Computed values

According to r2SCAN meta-GGA, BaSb3 [C2/m] has a volume of 35.8 Å³/atom.

At the r2SCAN meta-GGA level, U5BN4 [I4/m] shows a volume of 15.4 Å³/atom.